First-principles data

rhombohedral AlNb$_2$V$_3$ (R$\bar{3}$m), Hf substituting for vanadium, substituted fraction x = 1/12; PBEsol; substitution energy 0.84 eV
tetragonal GaLa$_2$Ni$_2$ (P4/mbm), Fe substituting for Ni, substituted fraction x = 1/12; HSE06; substitution energy 2.90 eV
tetragonal Ba$_2$IrO$_4$ (I4/mmm), Se substituting for O (next to 1 Ir), substituted fraction x = 1/20; TM (remark: doubtful: it includes the strain energy of another functional's geometry); substitution energy 2.92 eV
cubic IrTaZn$_2$ (F$\bar{4}$3m), Cu substituting for Zn (next to 4 Ir and 4 Zn), substituted fraction x = 1/16; HSE06 (remark: doubtful: it includes the strain energy of another functional's geometry); substitution energy 0.73 eV